First-principles data

| formula | system | functional | IP [eV] |
|---|---|---|---|
| sodium monophosphide (NaP) | film, in (001) orientation,, thickness ≈ 10 Å, K substituted for the outermost Na | TASK | 1.07 |